{"formula": "monoclinic GeIrNiSi", "sg": "Pm, no. 6", "xc": "PBEsol", "average Ir-site bond length (first coordination sphere) [Å]": 2.560}